Simulation summary

[r²SCAN] HfPd6Ge [#65]: average Bader volume of Hf = 12.2 Å³, average Bader volume of Pd = 16.1 Å³, average Bader volume of Ge = 13.9 Å³